r²SCAN gives LiHoO2 (R-3m) an atomic volume of 12.0 Å³/atom.
r²SCAN+rVV10 gives Ba2MgF6 (Fm-3m) an atomic volume of 14.5 Å³/atom.